- clean Mo(110), surface Mo atom (bonded to 10 Mo, and to C and Co of the adsorbate; level with the adsorbate-free surface's top heavy atom) beside the adsorbed product of the step CCTBA → CO* + C11H10Co2O5* (CCTBA dissociates at its Co-C bond), at a coverage of 0.89/nm²: r2SCAN+rVV10 (remark: the product may have lower forms) shortest bond length Mo-Mo 2.62 Å, longest bond length Mo-Mo 3.20 Å, bond length Mo-C (to the adsorbate) 2.07 Å, bond length Mo-Co (to the adsorbate) 2.73 Å